Ga2PAs (P-4m2), neutral As vacancy, 32-atom cell / r²SCAN / mean outward shift of the defect site's first shell of neighbours: -0.166 Å / largest shift of a host atom: 0.221 Å